Computed values

- hydrogen loss from adsorbed CHCHCHCHCCHCH (CHCHCHCHCCHCH* → CHCHCCHCHCHC* + H*) on the Ni/Si-terminated NiSi(010) slab with bulk axes b < a < c: optB88-vdW//rev-vdW-DF2 (remark: the same calculation in rev-vdW-DF2 missed its lab check) activation barrier relative to the adsorbed reactant 1.08 eV
- outward hydrogen transport at the (111)-oriented molybdenum surface, the most weakly bound atom of an adsorbed layer of 15.5 H atoms/nm² (8 per cell), with the others left on the surface, from its most stable site 2.15 to 4.3 Å deep to that up to 2.15 Å deep, no tunneling: RPBE + harmonic transition-state theory on rescaled rev-vdW-DF2 geometries and vibrations (remark: not checked against measurements; the saddle leads to a state with another adatom moved) decadic logarithm of the 200 °C rate coefficient in s⁻¹ 10.9, decadic logarithm of the 300 °C rate coefficient in s⁻¹ 11.3, decadic logarithm of the 400 °C rate coefficient in s⁻¹ 11.6
- α-Al2O3 (R-3c, #167), Ta(i), net spin 2 μB at charge -1 and 1 μB at charge -2, in a metastable form at charge -2: HISS (remark: one charge is never the lowest (negative U); the spin is unsure; such values missed their lab check) vertical emission energy for radiative electron capture at charge state -1 0.44 eV, vertical photoionisation energy for electron release from charge state -2 2.78 eV, E_em for hole capture at q = -2 (vertical, if radiative) 6.66 eV, vertical absorption energy for exciting a valence band electron to the defect at charge -1 9.00 eV
- clean monoclinic HfO2(001) slab, C atom (in C2H5; bonded to 2 H and C, and to Hf of the surface) of reacted AlEt3 (split into C4H10Al (on Hf and O) and C2H5 (on Hf)), coverage 0.95 per nm²: r2SCAN ΔSCF on r2SCAN+rVV10 geometries (remark: not checked against measurements; the surface is metastable, as it has a lower form; other products may be lower) C 1s binding energy shift relative to C bonded to 2 H, C and Al in gas-phase triethylaluminum -0.89 eV, ΔE_IS(C 1s) relative to C bonded to 2 H, C and Al in gaseous AlEt3 0.55 eV, final-state part of the C 1s CLS vs. C bonded to 2 H, C and Al in gas-phase triethylaluminum -1.44 eV
- amorphous In-Ga-O with In:Ga = 1:5, O atom (bonded to 1 In and 2 Ga; to 2 Ga without the defect; 3.52 Å from the defect) at an O vacancy (charge 0; the missing O was bonded to 1 In and 2 Ga; nearest metals Ga at 1.4 Å, In at 2.0 Å, Ga at 2.7 Å, Ga at 2.9 Å and Ga at 3.3 Å): DFT-r2SCAN (remark: not checked against measurements; a learned potential made the glass; with the core hole its sign may differ) O 1s BE shift (initial state only) vs. mean O BE of the defect-free film -0.84 eV, initial-state ΔBE(O 1s) vs. the same atom without the defect 0.65 eV
- 3C-SiC (F-43m) at a substitutional B doping level of 7.6×10²⁰/cm³ (1.56% of Si sites), periodic array of neutral dopants, at the undoped r2SCAN lattice, no spin-orbit coupling: DFT-r2SCAN (remark: the same calculation in HSE06 missed its lab check) calculated band-gap change ΔE_g for jellium hole doping of the pure host to the same carrier concentration 0.019 eV, optical mass m_opt with the acceptors replaced by host atoms and jellium at the same hole count 0.690 m₀, unscreened plasma energy of the undoped host at the same hole concentration with a jellium background 1.23 eV
- bilayer of GaSe-type Ga2SSe (Se-Ga-Ga-S from the bottom) on GaS in AbbA BaaB stacking, sites lettered from the bottom, anions in capitals, strained to a common lattice: optB86b-vdW (remark: not checked against measurements; sensitive to the choice of valence shells) distance from the top atomic plane of the lower layer to the bottom atomic plane of the upper layer 3.225 Å
- a free-standing (-111) film of 6 cation layers cut from monoclinic (P21/c) ZrO2, bare, doped with 1 Al for Zr and 1 F for O per 44 Å² cell, dopants in the outermost cation layer: r2SCAN+rVV10 (remark: not checked against measurements) dopant-induced mean bond-vector change of cation layer 1 (layers counted from the face near the dopants) 0.37 Å, dopant-induced mean bond-vector change of cation layer 2 (layers counted from the face near the dopants) 0.18 Å, dopant-induced mean bond-vector change of cation layer 3 (layers counted from the face near the dopants) 0.07 Å, dopant-induced mean bond-vector change of cation layer 4 (layers counted from the face near the dopants) 0.04 Å, dopant-induced mean bond-vector change of cation layer 5 (layers counted from the face near the dopants) 0.02 Å, dopant-induced mean bond-vector change of cation layer 6 (layers counted from the face near the dopants) 0.01 Å
- gas-phase dissociative ionization e⁻ + CrO2(OH)(OiPr) → CrO2(OiPr)⁺ (rearranged) + OH + 2 e⁻: ωB97M-V//ωB97X-D3(BJ) (remark: not checked against measurements) thermochemical threshold E_th(0 K) 11.45 eV
- surface step Si3H8* + F* → SiH3SiH2SiH2* + HF* on the Si-terminated (112) surface of tetragonal WSi2 with 14.5 pre-adsorbed F per nm², 1.24 nm² cell: r2SCAN+rVV10//rev-vdW-DF2 (remark: the same calculation in rev-vdW-DF2 missed its lab check on clean surfaces' barriers; the surface itself rearranges; the layer rearranges into a lower form than its reference; the layer rearranges into a higher form than its reference, and a lower one may exist; the layer has a lower arrangement that the search missed; may include a further rebuilding of the surface) E_a,rev (from separately adsorbed products) 1.84 eV
- OH-terminated bixbyite Y2O3(111) with a bridging OH density of 3.1 nm⁻², surface O atom (bonded to 3 Y, and to Al of the adsorbate; 0.3 Å below the adsorbate-free surface's top heavy atom) beside the adsorbed product of the step O-H* + AlMe3 → O-AlMe2* + CH4, coverage 0.52 per nm²: r2SCAN on r2SCAN+rVV10 geometries (remark: the product may have lower forms) Bader effective charge of oxygen in the ground state -1.56 e, Bader charge on core-ionised O, counting the hole's positive charge -0.91 e
- amorphous In-Ga-Zn oxide (In:Ga:Zn = 3:1:1), In atom (with a share of the trapped electrons; neighbours O at 2.10, 2.16, 2.21, 2.32 and 2.43 Å; nearest metal In at 2.93 Å; 2.58 Å from the defect) at interstitial H (charge -1; as a hydroxyl; nearest metals Ga at 2.5 Å, In at 2.6 Å, In at 2.6 Å, Ga at 2.6 Å and In at 3.1 Å): r2SCAN ΔSCF (remark: not checked against measurements; a learned potential made the glass; metals trap two of the electrons, and in HSE06 such forms are almost never as stable as charge +1; without the cell's charged background, about 0.2 eV higher per unit of positive charge) In 3d binding energy relative to the average for indium in the defect-free film 0.04 eV